Computed values

Compound, Theory, Remark, Result, experiment
Er–InAlP2 (001) interface, r2SCAN, -, interface energy -2.62 J/m², -
amorphous B0.8Ge0.2O1.6 on 4H-SiC, r2SCAN with hybrid band edges, a learned potential made the glass; this method failed a lab check: barrier for electrons, electron barrier 2.729 eV, -
amorphous Hf0.8Si0.2O2 on GaN, r2SCAN with hybrid band edges, a learned potential made the glass, hole barrier 1.189 eV, -
orthorhombic AlInN2 (100) [wurtzite (11-20)] on an orthorhombic InVO4 (011) substrate, r2SCAN+rVV10 with HSE06 band edges, -, valence offset (film less substrate) 1.08 eV; conduction offset (film less substrate) -1.06 eV, -
hexagonal MgB2 (10-11) grown on cubic Y2O3 (110), r2SCAN+rVV10, -, shortest distance across 1.47 Å; interface dipole 2.05 eV, -
Pt3Sn(111) on PtSi(011) (MnP structure), r2SCAN+rVV10, this method failed its lab check, work of separation 3.02 J/m²; work of adhesion (at most twice the metal's surface energy) 3.02 J/m²; contact angle 40 degrees, -
PbZr0.5Ti0.5O3/Ba0.5Pb0.5Hf0.25Sn0.75O3 heterojunction grown on PbZr0.5Ti0.5O3(001), a dielectric-dependent hybrid+SOC, this method failed a lab check: barrier for electrons, electron barrier from the first layer into the second 0.471 eV, -
orthorhombic NdGaO3 (001) on a perovskite LaRhO3 (100) substrate, r2SCAN+rVV10 with HSE06 band edges, 4f levels left out, valence offset (film less substrate) -1.63 eV; conduction offset (film less substrate) 1.89 eV, -
Ni (111) on TaN-terminated ε-TaN-structured TaN (0001), r2SCAN+rVV10, -, work of separation 2.77 J/m²; work of adhesion (at most twice the metal's surface energy) 2.77 J/m²; contact angle 83 degrees; spacing 1.92 Å, -
Y5Si3–Si (001) interface, r2SCAN with HSE06 band edges, this method failed its lab check, electron barrier 0.17 eV; hole barrier 0.95 eV, -
CdS0.375Te0.625/Cd0.6875Mg0.3125Te heterojunction grown on CdTe(001), HSE06+SOC, -, electron barrier from the first layer into the second 0.588 eV; hole barrier from the first layer into the second 0.044 eV; computed first layer's gap 1.094 eV; computed second layer's gap 1.725 eV, -
"a-ZrO2 with a largely disordered Al3Sr overlayer, with 2 interfacial O atoms per nm²", r2SCAN, a learned potential made the glass, work function of the parted electrode 3.281 eV; unrelaxed work of separation 2.793 J/m², -
Au (111) on Nb2O5 (110), r2SCAN+rVV10 with HSE06 band edges, -, electron barrier 1.87 eV, -
Ti2AlN–H-terminated diamond (110) interface, r2SCAN with HSE06 band edges, this method failed its lab check, electron barrier 4.82 eV; hole barrier 0.47 eV, -
"zinc-blende AlSb (100) on a cubic InAs (100) substrate, coincidence cell 3", r2SCAN+rVV10 with HSE06 band edges, -, valence offset (film less substrate) 0.16 eV, "the interface of InAs with AlSb: valence band offset = 0.11 eV (AlSb's edge is the higher, 300 K)"
trigonal Pr2O3 (0001) grown on tetragonal HgCdTe2 (001) [zincblende (100)], r2SCAN+rVV10, -, work of separation 0.36 J/m²; shortest distance across 2.53 Å; interface dipole -0.31 eV, -